Calculations on Zr2Te2Se (P-3m1) with r2SCAN+rVV10 yield a formation energy of -1.19 eV/atom.
Calculations on CePb2KSe4 (P2/m) with r2SCAN+rVV10 yield a formation energy of -1.29 eV/atom.
Calculations on SnGa2Rh5Ca2 (P4/mbm) with r²SCAN yield a formation energy of -0.67 eV/atom.
With r²SCAN, we obtain for CuAcSbH (P3m1) a formation energy of -0.87 eV/atom.